formula, case, method, remark, result
H interstitial near the GeO2–Ge(110) interface, "7.7 Å into the Ge from interface 1, bonded to 2 Ge at charge +1, bonded to 1 Ge at charge -1, Fermi level at the VBM of Ge, against H2 molecules", HSE06 hybrid DFT, one site in one model; its depth differs with its charge; not checked against measurements, "ΔEf, charge state -1 1.96 eV"
O interstitial near the SiO2–Si(001) interface, "0.4 Å into the Si from interface 1, bonded to 2 Si at charge +2, bonded to 2 Si at charge -2, Fermi level at the VBM of Si, against O2 molecules", HISS, one site in one model; includes a wider rearrangement of the stack; the defect moves or rebonds away from this site; its depth differs with its charge; not checked against measurements, "ΔEf, charge state +2 -1.47 eV; ΔEf, charge state +1 -1.48 eV"
an O vacancy near the interface of amorphous HfO2 on amorphous In2O3, "4.1 Å into the amorphous HfO2 from interface 1, at a site bonded to 4 Hf, Fermi level at the VBM of amorphous In2O3, against O2 molecules", HSE06 hybrid DFT, one site in one model; the defect moves or rebonds away from this site; a lower structure may be missing; not checked against measurements, "ΔEf, charge state +2 -2.25 eV"
O vacancy in amorphous In–Sn–Zn–O with a cation ratio In:Sn:Zn of 3:1:2, "mean over sites, Fermi level at the conduction band minimum, against ½O2", HISS, "a learned potential made the glass; not checked against measurements; some of its traps are shallow in r2SCAN, and may ionise in a larger cell; at some sites another trap is over 1 eV lower", ΔEf (charge 0) 3.66 eV
HCO adsorbed on Rh(111) precovered with 1.3 hfac per nm², "1.57 nm² cell, hfac: hexafluoroacetylacetonate", RPBE//rev-vdW-DF2, the same calculation in rev-vdW-DF2 missed its lab check on clean surfaces, "ΔEf (vs. CH4(g), H2O(g), H2(g)) 1.94 eV"
adsorbed CH3CCHCCH2 on the Al-terminated (100) surface of RuAl at a preadsorbed Al coverage of 7.4 atoms nm⁻², 1.07 nm² cell, rev-vdW-DF2, this method missed its lab check on clean surfaces, energy of formation from CH4(g) and H2(g) 4.71 eV; adsorption energy difference from the bare surface (positive if weaker) -0.39 eV
atomic O adsorbed on Ru/Si-terminated CsCl-type RuSi(110) precovered with 12.3 O per nm², 0.97 nm² cell, RPBE//rev-vdW-DF2, "the same calculation in rev-vdW-DF2 missed its lab check on clean surfaces; the surface itself rearranges; the layer rearranges into a higher form than its reference, and a lower one may exist; the layer has a lower arrangement that the search missed; the search may have missed a lower arrangement of the layer; may include a further rebuilding of the surface", energy of formation from H2O(g) and H2(g) 0.05 eV; adsorption energy difference from the bare surface (positive if weaker) -0.21 eV
fluorine interstitial near the heterointerface of an amorphous Al2O3 film on amorphous InGaZn4O7, "0.3 Å into the amorphous Al2O3 from interface 1, bonded to 2 Al at charge +3, bonded to 1 Al + 1 Zn at charge -1, Fermi level at the VBM of amorphous InGaZn4O7, against F2 molecules", HISS, one site in one model; not checked against measurements, "ΔEf, charge state 0 -0.40 eV; ΔEf, charge state -1 0.88 eV"
CH2C(O)CHC(CH)O_ads on iridium (100), -, optB88-vdW//rev-vdW-DF2, the same calculation in rev-vdW-DF2 missed its lab check, "ΔEf (vs. CH4(g), H2O(g), H2(g)) 4.42 eV"
C on Si's site near the interface of SiO2 on 4H-SiC(1-100), "0.3 Å into the amorphous SiO2 from interface 1, at a site bonded to 1 C + 3 O, Fermi level at the VBM of 4H-SiC, against graphite and Si", HSE06 hybrid DFT, one site in one model; not checked against measurements, "ΔEf, charge state +2 6.05 eV; ΔEf, charge state +1 5.62 eV; ΔEf, charge state 0 5.06 eV"
interstitial H near the interface of amorphous La2O3 on amorphous HfO2, "6.3 Å into the amorphous La2O3 from interface 2, bonded to 1 O at charge +1, bonded to 4 La at charge -1, Fermi level at the VBM of amorphous La2O3, against H2 molecules", r2SCAN meta-GGA, one site in one model; its depth differs with its charge; not checked against measurements, "ΔEf, charge state -1 2.31 eV"
interstitial O in amorphous In-Ga-Zn-O with an In:Ga:Zn atomic ratio of 2:1:2, "at a site where it rests at charge 0 as a peroxide ion, with O bonded to Ga at 1.88 Å, In at 2.24 Å, and O bonded to In at 2.19 Å, In at 2.24 Å, Fermi level at the conduction band minimum, against ½O2", HSE06 hybrid DFT, "a learned potential made the glass; not checked against measurements, and a related check on crystals missed; a single hole may be bound too weakly; one site in one model; includes a lasting rearrangement of the glass; a lower form of another sort isn't counted", ΔEf (charge -1) 0.65 eV
one F atom replacing one O atom in a-InGaZnO4 cooled at a rate of 270 K ps⁻¹, "at an O site originally bonded to Ga at 1.90 Å, Ga at 2.04 Å, In at 2.12 Å, In at 2.30 Å, Fermi level at the conduction band minimum, against ½F2 and ½O2", HSE06 (relaxed in HSE06), a learned potential made the glass; not checked against measurements; one site in one model; includes a lasting rearrangement of the glass, ΔEf (charge +1) -0.90 eV
Hf(HCl)Cp(NH) adsorbed on Hf/N-terminated HfN(100), -, r2SCAN+rVV10//rev-vdW-DF2, "the same calculation in rev-vdW-DF2 missed its lab check; some starts fell apart, so it may be short-lived", "E_form (ref. Hf(s), CH4(g), HCl(g), NH3(g), H2(g)) 3.72 eV"
CHCHCCCH(ads) on CoSi2(110) with Co/Si termination, -, RPBE//rev-vdW-DF2, the same calculation in rev-vdW-DF2 missed its lab check; the surface itself rearranges, energy of formation from CH4(g) and H2(g) 7.61 eV
"substitutional carbon (C_Al) near the interface in an amorphous Al2O3-on-InGa3Zn2O8 stack, both layers amorphous", "0.6 Å into the amorphous InGa3Zn2O8 from interface 1, at a site bonded to 5 O, Fermi level at the VBM of amorphous InGa3Zn2O8, against graphite and fcc Al", HSE06 hybrid DFT, one site in one model; not converged with the cell's size; a hybrid's energy for a metal is a doubtful reference; not checked against measurements, "ΔEf, charge state +1 3.01 eV"
"near-interface V_Al, SiO2 on the polar faces of Al0.25Ga0.75N", "3.1 Å into the Al0.25Ga0.75N from interface 1, the metal face, (0001), of Al0.25Ga0.75N against SiO2, at a site bonded to 4 N, Fermi level at the VBM of Al0.25Ga0.75N, against fcc Al", r2SCAN meta-GGA, one site in one model; not converged with the cell's size; not checked against measurements, "ΔEf, charge state -2 10.93 eV"
adsorbed CH2CH2I on Mo(110) with preadsorbed Br at 5.3 atoms/nm², 1.12 nm² cell, rev-vdW-DF2, "this method missed its lab check on clean surfaces; the layer rearranges into a higher form than its reference, and a lower one may exist; an adsorbed state may be short-lived", "ΔEf (vs. CH4(g), HI(g), H2(g)) 1.04 eV; adsorption energy difference from the bare surface (positive if weaker) 0.18 eV"
an O vacancy in amorphous In-Sn-Zn oxide (In:Sn:Zn = 4:1:1), "mean over sites, Fermi level at the conduction band minimum, against ½O2", DD-PBE0, a learned potential made the glass; not checked against measurements, ΔEf (charge +2) 2.43 eV
CH2OH adsorbed on Ru(10-15) precovered with 8.9 O per nm², 1.35 nm² cell, r2SCAN+rVV10//rev-vdW-DF2, the same calculation in rev-vdW-DF2 missed its lab check on clean surfaces; the search may have missed a lower arrangement of the layer, "ΔEf (vs. CH4(g), H2O(g), H2(g)) 0.75 eV; adsorption energy difference from the bare surface (positive if weaker) 0.43 eV"
CH3O adsorbed on η2-CuAl(001) terminated by Al and Cu (axes b < c < a), -, RPBE//rev-vdW-DF2, the same calculation in rev-vdW-DF2 missed its lab check, "ΔEf (vs. CH4(g), H2O(g), H2(g)) 0.24 eV"
In vacancy near the Al2O3/cation-terminated In0.5Ga0.5As(001) interface, "6.4 Å into the In0.5Ga0.5As from interface 2, the lower cation-terminated (001) face of In0.5Ga0.5As against Al2O3, at a site bonded to 4 As, Fermi level at the VBM of In0.5Ga0.5As, against tetragonal In", HISS, one site in one model; a hybrid's energy for a metal is a doubtful reference; not checked against measurements, "ΔEf, charge state -1 4.71 eV; ΔEf, charge state -2 5.12 eV; ΔEf, charge state -3 6.04 eV"
Zr(CH2)(CH3) adsorbed on Al-terminated D023-ZrAl3(110), -, rev-vdW-DF2, this method missed its lab check, formation energy w.r.t. Zr(s) + CH4(g) + H2(g) 0.62 eV
W on Si's site near the interface of pseudomorphic Si0.75Ge0.25 on Si(001), "2.0 Å into the Si from interface 1, at a site bonded to 4 Si, Fermi level at the VBM of Si0.75Ge0.25, against bcc W and Si", HISS, one site in one model; a hybrid's energy for a metal is a doubtful reference; not checked against measurements, "ΔEf, charge state 0 3.94 eV; ΔEf, charge state -1 5.05 eV"